First-principles data

With hybrid DFT (HSE06), we obtain for Mg on a lattice site in Si (charge -1, spin 1/2, about C3v symmetry, nucleus: Si with 4 Si at 2.35 to 2.36 Å, 5.77 Å from the atom with the most spin, mean of 3 alike) a net spin on the atom (in its Voronoi cell) of 0.015 electrons, a net s spin on the atom (in its PAW sphere) of 0.001 electrons and a net p spin on the atom (in its PAW sphere) of 0.006 electrons.